Computed values

BaLaNbO6V (space group P-421m, no. 113) by r2SCAN -> intermediate-to-maximum principal plasma frequency ratio 1, solar absorptivity of a planar surface 71 %, daylight transmittance at a film thickness of 200 nm 10 %, plasmonic FOM (−Re ε/Im ε) at 555 nm 0.00, reflectance (555 nm) 9 %, difference in %R between polarizations (λ = 555 nm) 1 points
N2TiZn (space group Pna21, no. 33) by r²SCAN, at 0 K, by one route -> P_sp 123.1 μC cm⁻²